Calculated properties

compound, case, functional, remark, result
"substrate-free Hf0.5Zr0.5O2 film 2 cation layers thick, cut parallel to the (001) plane of the non-polar Pbcn crystal", "Miller indices referred to a 5.0 × 5.7 × 5.2 Å cell, alternating Hf and Zr planes, clean surface", HSE06 on r2SCAN+rVV10 geometries, "not checked against measurements; the film left that phase as it relaxed, and what it became depends on the search; the k-mesh can miss a band edge", average ionization potential of the two surfaces 7.79 eV; mean electron affinity of the two faces 2.02 eV; computed band-gap energy (counting any surface states) 5.8 eV
a free-standing (010) film of 6 cation layers cut from polar orthorhombic (Pca21) ZrO2, "polar axis c, with 2 HCl taken up on each face per 27 Å² cell", r2SCAN+rVV10, not checked against measurements; sensitive to the arrangement of H; the k-mesh can miss a band edge, average ionization potential of the two surfaces 8.09 eV; mean electron affinity of the two faces 4.33 eV; computed band-gap energy (counting any surface states) 3.8 eV
isolated slab with 8 metal-atom layers built from bulk ferroelectric Pca21 HfO2 in the (101) orientation, "polar axis along c, 1 O per surface replaced by 2 F each, per 36 Å² cell", one-shot HSE06 on r2SCAN+rVV10 orbitals and geometries, not checked against measurements; it may have no barrier to the lower form; only metastable; the k-mesh can miss a band edge, ionisation energy of the positively polarised face 7.13 eV; IE of the P⁻ face 9.48 eV; EA of the positively polarized surface 2.49 eV; EA of the negatively polarized surface 4.84 eV; computed band-gap energy (counting any surface states) 4.6 eV